Calculated properties

## Cu3Au-type Ir3V, (311) facet, film thickness 3.4 Å
DFT-PBEsol results
workfunction: 4.82 eV

## HfSi2, (0001) film, about 11 Å thick
DFT-r2SCAN results
workfunction: 3.50 eV